DFT results

* Co₃PdH in Pm3̄m, No. 221: DFT (r2SCAN) volume per atom 9.9 A^3/atom
* Co₂MnSe₄ in Fd3̄m, No. 227: DFT (r2SCAN) volume per atom 18.8 A^3/atom
* Mg3TeS2 in Cmc21: r2SCAN+rVV10 volume per atom 25.6 A^3/atom
* Ca₂FeTiO₆ in P2₁/c, No. 14: r2SCAN+U volume per atom 11.0 A^3/atom